First-principles data

When Ga<sub>2</sub>SSe<sub>2</sub> (space group Imm2) is calculated with r2SCAN, the ΔH<sub>f</sub> is -0.74 eV per atom.
When ordered Sn<sub>2</sub>Ge<sub>1.5</sub>Si<sub>0.5</sub>Pb (space group R3m) is calculated with PET-OMAD-S (machine-learned potential), the ΔH<sub>f</sub> is 0.19 eV per atom.
We ran r2SCAN on Cd4HgS3Se2 (space group Imm2) and found that its ΔH<sub>f</sub> is -0.68 eV per atom.
When Ta<sub>2</sub>VC<sub>3</sub> (space group P4/nmm) is calculated with PBEsol, the ΔH<sub>f</sub> is -0.59 eV per atom.
We ran LDA on ordered Ga<sub>2.5</sub>Al<sub>0.5</sub>NAs<sub>2</sub> (space group P3m1) (remark: doubtful: it includes the strain energy of another functional's geometry) and found that its ΔH<sub>f</sub> is -0.18 eV per atom.
When La<sub>2</sub>YScO<sub>6</sub> (space group P-6m2) is calculated with r2SCAN+D3(BJ)-ATM, the ΔH<sub>f</sub> is -3.47 eV per atom.
We ran r2SCAN on La<sub>2</sub>GaFeO<sub>6</sub> (space group R-3) (remark: not the ground state) and found that its ΔH<sub>f</sub> is -2.86 eV per atom.
When PdAgO<sub>2</sub> (space group P6<sub>3</sub>/mmc) is calculated with r2SCAN (remark: doubtful), the ΔH<sub>f</sub> is -0.34 eV per atom.
We ran mBEEF on Ti<sub>4</sub>AuSiN<sub>2</sub> (space group P-6m2) and found that its ΔH<sub>f</sub> is -1.22 eV per atom.
In the lab, LiTaO3 (hexagonal, R3c) shows a formation enthalpy of -1419.2 kJ/mol (298 K). When lithium tantalate (LiTaO<sub>3</sub>) (space group P-1) is calculated with LDA (remark: doubtful: it includes the strain energy of another functional's geometry), the ΔH<sub>f</sub> is -2.97 eV per atom.
When ordered Ag<sub>2</sub>CdIn<sub>0.5</sub>Ga<sub>0.5</sub> (space group Cmmm) is calculated with r2SCAN+SOC, the ΔH<sub>f</sub> is 0.00 eV per atom.
We ran optB86b-vdW on Ti<sub>3</sub>MoC<sub>2</sub>N<sub>2</sub> (space group P4mm) and found that its ΔH<sub>f</sub> is -1.22 eV per atom.
When Mo<sub>3</sub>Al<sub>5</sub> (space group Cmmm) is calculated with revTPSS (remark: doubtful: it includes the strain energy of another functional's geometry), the ΔH<sub>f</sub> is -0.15 eV per atom.
We ran PET-OMat-S (machine-learned potential) on BaAgAu<sub>2</sub>Ga (space group I-4m2) and found that its ΔH<sub>f</sub> is -0.48 eV per atom.
We ran PBEsol+D3(BJ) on ordered In<sub>1.5</sub>Al<sub>0.5</sub>SbTe<sub>3</sub> (space group C2/m) (remark: doubtful: it includes the strain energy of another functional's geometry) and found that its ΔH<sub>f</sub> is -0.17 eV per atom.
We ran HSE06 on ordered Sr<sub>0.5</sub>Ca<sub>0.5</sub>AuZn (space group P-3m1) and found that its ΔH<sub>f</sub> is -0.55 eV per atom.